| Formula | Case | Theory | Remark | Coverage-induced shift of the transition-state energy from its clean-surface value, both relative to the gas phase [eV] |
|---|---|---|---|---|
| the reaction Ru(EtCp)2* → Ru(EtCp)* + (EtCp)* on Ru(0001) precovered with 10.1 H per nm² | 1.59 nm² cell | r²SCAN+rVV10//rev-vdW-DF2 | the same calculation in rev-vdW-DF2 missed its lab check on clean surfaces' barriers; the search may have missed a lower arrangement of the layer; the clean surface's value is doubtful; DFT didn't follow the whole path | 0.08 |
| the reaction N2H4* + Cl* → NH2NH* + HCl* on Mo(110) precovered with 5.3 Cl per nm² | 1.12 nm² cell | optB88-vdW//rev-vdW-DF2 | the same calculation in rev-vdW-DF2 missed its lab check on clean surfaces' barriers; the layer rearranges into a higher form than its reference, and a lower one may exist; the clean surface's value is doubtful | 0.15 |